DFT results

DFT-PBE run on BaSrF4 (P4/mmm) finished: energy of mixing from SrF2 and BaF2 in the Fm-3m structure = 17.26 meV/atom